Simulation summary

When Pt3 Se1 Te5 (R3) is calculated with SevenNet-l3i5 (machine-learned potential) (remark: doubtful: it includes the strain energy of another functional's geometry), the PtSe2–PtTe2 mixing energy (P-3m1 endmembers as reference) is 8.497 meV per atom.